Simulation summary

reaction Ir(CH2CHCH2)(CO)3(g) → Ir(s) + 1/2 CH3CHCH2(g) + 1/2 CH2CCH2(g) + 3 CO(g)
functional: r2SCAN+rVV10//rev-vdW-DF2
remark: this method missed its lab check, putting depositions too far uphill
ΔE_elec of reaction: 2.50 eV
Δ_rG at 200 °C, p_i = 1 bar for every gas: 0.22 eV
Δ_rG at 300 °C, p_i = 1 bar for every gas: -0.21 eV
Δ_rG at 400 °C, p_i = 1 bar for every gas: -0.63 eV